VBr2Cl (No. 70) by a study of an altermagnet's splitting in HSE06 (with r²SCAN+U+rVV10's k-mesh correction) => mean altermagnetic splitting in HSE06 0.046 eV
tetragonal spinel Cu2GeO4 by a test of r²SCAN's magnetic order (no splitting calculated) => mean altermagnetic splitting in HSE06 0.000 eV
NaCuFe2Se3S (No. 8) by a study of an altermagnet's splitting in HSE06 (with r²SCAN's k-mesh correction) (remark: from a coarse k-mesh) => mean altermagnetic splitting in HSE06 0.098 eV
Ca2CrSbO6 (P21/m) by a study of an altermagnet's splitting in HSE06 (with r²SCAN+U's k-mesh correction) => mean altermagnetic splitting in HSE06 0.011 eV
Mn2TaAs2F3 (Cm) by a study of an altermagnet's splitting in HSE06 (with r²SCAN+rVV10's k-mesh correction) (remark: from a coarse k-mesh) => mean altermagnetic splitting in HSE06 0.056 eV
Cu2Mn2GeS5 (No. 5) by a study of an altermagnet's splitting in HSE06 (with r²SCAN's k-mesh correction) (remark: from a coarse k-mesh) => mean altermagnetic splitting in HSE06 0.039 eV
RbCuCrF6 (C2) by a test of r²SCAN's magnetic order (no splitting calculated) => mean altermagnetic splitting in HSE06 0.000 eV
FeNbO4 (No. 109) by a study of an altermagnet's splitting in HSE06 (with r²SCAN+U's k-mesh correction) (remark: from a coarse k-mesh) => mean altermagnetic splitting in HSE06 0.111 eV
MgNiS4 (P21/c) by a test of r²SCAN's magnetic order (no splitting calculated) => mean altermagnetic splitting in HSE06 0.000 eV
ZnFe3O2(PO4)2 (P21/m) by a test of r²SCAN+U's magnetic order (no splitting calculated) => mean altermagnetic splitting in HSE06 0.000 eV
MnVF7 (C2/m) by a test of r²SCAN+U's magnetic order (no splitting calculated) => mean altermagnetic splitting in HSE06 0.000 eV
CuPd2F6 (P42/mnm) by a study of an altermagnet's splitting in HSE06 (with r²SCAN's k-mesh correction) (remark: from a coarse k-mesh) => mean altermagnetic splitting in HSE06 0.052 eV